reaction Ru(CH3C(O)CHC(CH2)O)(acac)(CO)2* → Ru(acac)(CO)2* + CH3C(O)CHC(CH2)O* on Al/Ru-terminated RuAl(110), acac: acetylacetonate | harmonic transition-state theory on RPBE//rev-vdW-DF2 (remark: the barrier may be far too high, as the path may not begin at the reactant's lowest pose) | log₁₀ of the forward rate constant k_f (s⁻¹) at 200 °C 13.0 | log₁₀ of the forward rate constant k_f (s⁻¹) at 300 °C 13.1 | log₁₀ of the forward rate constant k_f (s⁻¹) at 400 °C 13.1 | base-10 logarithm of the per-site reverse rate constant in s⁻¹ at 300 °C and unit coverages 2.5
CO loss from adsorbed Ir(hfac)(CO)2, Ir(hfac)(CO)2* → Ir(hfac)(CO)* + CO*, on Ir(111) at an Si precoverage of 7.4 nm⁻², 1.61 nm² cell, hfac: hexafluoroacetylacetonate | harmonic transition-state theory on rev-vdW-DF2 (remark: this method missed its lab check on clean surfaces' barriers; the surface itself rearranges; the barrier may be too high, as the path starts above the reactants' lowest state; may be too fast, as any rise to the separated fragments isn't counted) | log₁₀ of the forward rate constant k_f (s⁻¹) at 200 °C -4.5 | log₁₀ of the forward rate constant k_f (s⁻¹) at 300 °C -1.2 | log₁₀ of the forward rate constant k_f (s⁻¹) at 400 °C 1.2
reaction RuO(PhEt)* → RuO* + PhEt* on Ru(10-11), PhEt: ethylbenzene | harmonic transition-state theory on r2SCAN+rVV10//rev-vdW-DF2 (remark: the same calculation in rev-vdW-DF2 missed its lab check on barriers; an adsorbate's ring lies on the surface, and has nearly left its metal) | log₁₀ of the forward rate constant k_f (s⁻¹) at 200 °C 9.2 | log₁₀ of the forward rate constant k_f (s⁻¹) at 300 °C 9.9 | log₁₀ of the forward rate constant k_f (s⁻¹) at 400 °C 10.3
CH3OH(ads) → CH2OH(ads) + H(ads) on Mo(110) at a (CH3)3CN precoverage of 2.9 nm⁻², cell cross-section 1.75 nm^2 | harmonic transition-state theory on optB88-vdW//rev-vdW-DF2 (remark: the same calculation in rev-vdW-DF2 missed its lab check on clean surfaces' barriers) | log₁₀ of the forward rate constant k_f (s⁻¹) at 200 °C 4.0 | log₁₀ of the forward rate constant k_f (s⁻¹) at 300 °C 5.4 | log₁₀ of the forward rate constant k_f (s⁻¹) at 400 °C 6.5 | base-10 logarithm of the per-site reverse rate constant in s⁻¹ at 300 °C and unit coverages -0.2 | log10 of the probability of reaction per impinging gas molecule at 300 °C, provided the layer does not block it -6.6
CH3CH2OH(ads) → CH3CHOH(ads) + H(ads) on Rh(111) at a CH2CHCH2 precoverage of 3.0 nm⁻², cell cross-section 1.01 nm^2 | harmonic transition-state theory on r2SCAN+rVV10//rev-vdW-DF2 (remark: the same calculation in rev-vdW-DF2 missed its lab check on clean surfaces' barriers; the slab's lower magnetic state isn't used) | log₁₀ of the forward rate constant k_f (s⁻¹) at 200 °C 6.0 | log₁₀ of the forward rate constant k_f (s⁻¹) at 300 °C 7.0 | log₁₀ of the forward rate constant k_f (s⁻¹) at 400 °C 7.7 | base-10 logarithm of the per-site reverse rate constant in s⁻¹ at 300 °C and unit coverages 7.5
AlH2(CH3)* → AlH(CH3)* + H* on the Al-terminated NiAl(100) surface | harmonic transition-state theory on optB88-vdW//rev-vdW-DF2 (remark: the same calculation in rev-vdW-DF2 missed its lab check on barriers) | log₁₀ of the forward rate constant k_f (s⁻¹) at 200 °C 9.6 | log₁₀ of the forward rate constant k_f (s⁻¹) at 300 °C 10.2 | log₁₀ of the forward rate constant k_f (s⁻¹) at 400 °C 10.7 | base-10 logarithm of the per-site reverse rate constant in s⁻¹ at 300 °C and unit coverages 8.4 | log₁₀ of the surface reaction probability per collision from the gas phase at 300 °C 0.0
decomposition of surface-bound SiH2Cl2 to surface-bound SiH2Cl and Cl on Si-terminated CoSi2(111) bearing an EtCp precoverage of 3.4 per nm², cell cross-section 1.49 nm^2 | harmonic transition-state theory on RPBE//rev-vdW-DF2 (remark: the layer has a lower arrangement that the search missed; only an estimate, as no saddle converged; the reactant is unbound in this method, so this means little) | log₁₀ of the forward rate constant k_f (s⁻¹) at 200 °C -14.4 | log₁₀ of the forward rate constant k_f (s⁻¹) at 300 °C -9.6 | log₁₀ of the forward rate constant k_f (s⁻¹) at 400 °C -6.2
CH3CH(CH3)O* → CH3CHCH3* + O* on the Si/Ti-terminated C54-TiSi2(131) surface (lattice parameters a < b < c) | harmonic transition-state theory on rev-vdW-DF2 (remark: this method missed its lab check on barriers) | log₁₀ of the forward rate constant k_f (s⁻¹) at 200 °C 3.0 | log₁₀ of the forward rate constant k_f (s⁻¹) at 300 °C 4.7 | log₁₀ of the forward rate constant k_f (s⁻¹) at 400 °C 6.0 | base-10 logarithm of the per-site reverse rate constant in s⁻¹ at 300 °C and unit coverages -2.6
reaction Cu(cod)* → Cu* + cod* on Al/Cu-terminated θ-CuAl2(101), cod: 1,5-cyclooctadiene | harmonic transition-state theory on RPBE//rev-vdW-DF2 (remark: the saddle has no imaginary mode on a rigid slab; an earlier saddle may be higher) | log₁₀ of the forward rate constant k_f (s⁻¹) at 200 °C 12.7 | log₁₀ of the forward rate constant k_f (s⁻¹) at 300 °C 12.7 | log₁₀ of the forward rate constant k_f (s⁻¹) at 400 °C 12.7 | base-10 logarithm of the per-site reverse rate constant in s⁻¹ at 300 °C and unit coverages 11.4
dissociation of adsorbed CH3NC(CH3)NCH2 into adsorbed CH3CNCH3 and CH2N on the Al-terminated Ni2Al3(10-11) surface | harmonic transition-state theory on optB88-vdW//rev-vdW-DF2 (remark: the same calculation in rev-vdW-DF2 missed its lab check on barriers; a much lower path may exist) | log₁₀ of the forward rate constant k_f (s⁻¹) at 200 °C -0.1 | log₁₀ of the forward rate constant k_f (s⁻¹) at 300 °C 2.1 | log₁₀ of the forward rate constant k_f (s⁻¹) at 400 °C 3.7 | base-10 logarithm of the per-site reverse rate constant in s⁻¹ at 300 °C and unit coverages -1.5 | log₁₀ of the surface reaction probability per collision from the gas phase at 300 °C 0.0